DFT results

## NaCl-type HgPo(100) slab
r²SCAN+rVV10 results
surface energy σ: 0.37 J/m²

## CsCuO(110) slab in Cmcm
r²SCAN+rVV10 results
surface energy σ: 0.26 J/m²